DFT results

| formula | space group | functional | alloy formation energy referenced to the Fm-3m phases of cadmium and silver [meV/atom] | ν (Hill average) |
|---|---|---|---|---|
| Cd<sub>7</sub>Ag | Fm-3m | PET-OMat-S (machine-learned potential) | -6.730 | 0.470 |